Crystal  Space group  Functional  Surface energy γ [J/m²]
(11-23) ZnKAs surface  P6<sub>3</sub>/mmc  r²SCAN+rVV10  0.62